Computed values

Task: estimate the r2SCAN meta-GGA result for HfTaTiO6 (#44) (remark: doubtful: the run may have ended in a false, metastable or unconverged electronic or spin state).
Answer: mean density of states in a window of roughly ±0.2 eV centred on EF 0.507 states/eV per atom

Task: estimate the r2SCAN+D3(BJ) result for WReS2Te2 (#187).
Answer: mean density of states in a window of roughly ±0.2 eV centred on EF 0.298 states/eV per atom

Q: What does DFT (PBE) give for epsilon-Co3N?
A: The mean density of states in a window of roughly ±0.2 eV centred on EF is 1.211 states/eV per atom, the spin polarization near the Fermi level is -53.46 % and the maximum local spin moment is 1.014 Bohr magnetons.

Task: estimate the TPSS result for SrPd2Sb2 (#139) (at 8 GPa).
Answer: mean density of states in a window of roughly ±0.2 eV centred on EF 0.348 states/eV per atom

Task: estimate the r2SCAN+rVV10 result for Hf3Nb2N5 (#166).
Answer: mean density of states in a window of roughly ±0.2 eV centred on EF 0.333 states/eV per atom

Q: What does DFT-LDA give for MnRh (#221) (remark: doubtful)?
A: The mean density of states in a window of roughly ±0.2 eV centred on EF is 0.808 states/eV per atom and the ⟨vF⟩ is 3.850 10⁵ m/s.

Q: What does DFT-LDA give for HfN (#186)?
A: The mean density of states in a window of roughly ±0.2 eV centred on EF is 0.699 states/eV per atom, the ⟨vF⟩ is 3.864 10⁵ m/s, the Voigt–Reuss–Hill shear modulus is 37.94 GPa, the E_VRH is 107.3 GPa, the polycrystalline Poisson's ratio ν (Hill average) is 0.414 and the speed of sound (longitudinal, polycrystalline) is 4.782 km/s.
In the lab, HfN (Fm-3m) shows a shear modulus of 141 GPa (isotropic average) and a Young's modulus of 420 GPa (ceramic, 298 K, stoichiometric, porosity unknown). In the lab, HfN (cubic, Fm-3m) shows a Poisson's ratio of 0.25.

Q: What does DFT (PBE) give for TaTiCo6 (#187)?
A: The mean density of states in a window of roughly ±0.2 eV centred on EF is 1.080 states/eV per atom.

Task: estimate the r2SCAN meta-GGA result for rock-salt ZrN (Fm-3m) (+1% biaxial strain in the (001) plane).
Answer: mean density of states in a window of roughly ±0.2 eV centred on EF 0.332 states/eV per atom, ⟨vF⟩ 10.19 10⁵ m/s, ΔE vs. the undeformed cell 4.460 meV atom⁻¹ and half-trace of the in-plane stress tensor (compression negative) 5.873 GPa

Task: estimate the DFT (PBE) result for ZrTiN2 (#166) (-3.6% uniaxial strain along [11-20]).
Answer: mean density of states in a window of roughly ±0.2 eV centred on EF 0.392 states/eV per atom, ΔE vs. the undeformed cell 17.20 meV atom⁻¹ and uniaxial stress (+ tensile, − compressive) -14.11 GPa

Task: estimate the DFT (PBEsol) result for Hf2NbN3 (#164).
Answer: mean density of states in a window of roughly ±0.2 eV centred on EF 0.325 states/eV per atom

Q: What does rev-vdW-DF2 give for a sheet of TaMo3SeTe7?
A: The mean density of states in a window of roughly ±0.2 eV centred on EF is 0.335 states/eV per atom.